Calculated properties

Compound  Symmetry  Case  Functional  Remark  Result
Nb2Au  P4/nmm  (100) surface, 8.4 Å film  HSE06  -  computed band-gap energy 0.00 eV
cubic chromium metal  Pm-3n  beryllium substitutional (12-fold site), 1 in 32  r2SCAN  -  unit-cell parameter a 4.494 angstrom; doped-site bond distance d_avg, averaged over the 12 nearest neighbours 2.480 angstrom; volumetric strain based on volume per atom -0.996 %
GaAlB2P4  Cm  (010) surface, 5.2 Å film  optB88-vdW  -  workfunction 5.61 eV
monoclinic Hg4S3Se  Cm  -  LDA  doubtful: it includes the strain energy of another functional's geometry  enthalpy of mixing ΔH_mix from the P63mc end members HgSe and HgS 4.522 meV per atom
cubic CoIrZnZr  F-43m  iron at the iridium position, 1 in 8  r2SCAN  doubtful: a missing or small moment may come from starting with too little spin, or none  unit-cell parameter a 6.151 angstrom; doped-site bond distance d_avg, averaged over the 8 nearest neighbours 2.604 angstrom; volumetric strain based on volume per atom -1.070 %
tetragonal LiNi4Sc8Zn3  I4/mmm  -  r2SCAN  -  density of states within about 0.4 eV of the Fermi energy 0.658 states/eV per atom; enthalpy of mixing ΔH_mix from the P4/mmm end members LiSc2Ni and ZnSc2Ni -7.062 meV per atom
tetragonal Mg2Pt3Zr  P4/mmm  hafnium at the zirconium position, 1 in 4  mBEEF  -  density of states within about 0.4 eV of the Fermi energy 0.469 states/eV per atom
monoclinic BrCl2Tl  Cm  atomically thin sheet, 2 layers  r2SCAN+D3(BJ)  -  energy of cleavage 0.18 J/m2